Computed values

Calculations on Ru2Ni3Al5 (Cmmm) with PET-OMat-S (machine-learned potential) yield an energy of formation of -0.68 eV/atom.

With PET-MAD-S 1.6 (machine-learned potential), we obtain for Hg$_5$Se$_2$Te$_3$ (I$\bar{4}$m2) an energy of formation of -0.22 eV/atom.

With DFT-r2SCAN, we obtain for Tl$_2$InWO$_3$F$_3$ (R3) an energy of formation of -2.04 eV/atom.

Calculations on TaNbP2 (Pc) with MACE-MPA-0 (machine-learned potential) yield an energy of formation of -0.92 eV/atom.

With DFT-r2SCAN, we obtain for MgIn$_2$SnO$_6$ (R3) an energy of formation of -2.10 eV/atom.

Calculations on Bi3InSSeTe4 (Cm) with PET-MAD-S 1.6 (machine-learned potential) (remark: doubtful: it includes the strain energy of another functional's geometry) yield an energy of formation of -0.34 eV/atom.

Calculations on Au$_8$Al (I4/mmm) with BEEF-vdW (remark: doubtful: it includes the strain energy of another functional's geometry) yield an energy of formation of -0.02 eV/atom.

Calculations on Hf$_2$TiVO$_8$ (Imm2) with TPSS (remark: doubtful: it includes the strain energy of another functional's geometry) yield an energy of formation of -3.08 eV/atom.

Calculations on Sc$_2$GaSn$_3$ (I4$_1$/amd) with PET-MAD-S 1.6 (machine-learned potential) yield an energy of formation of -0.48 eV/atom.

With PET-MAD-S 1.6 (machine-learned potential), we obtain for CsRbMg4Hg4As6 (Fmmm) an energy of formation of -0.46 eV/atom.

With SevenNet-0 (machine-learned potential), we obtain for Mg$_2$Sc$_2$Ir$_4$B (I4/mmm) an energy of formation of -0.75 eV/atom.

With DFT (LDA), we obtain for Lu$_4$Se$_3$S (Pm$\bar{3}$m) (remark: doubtful: it includes the strain energy of another functional's geometry) an energy of formation of -1.74 eV/atom.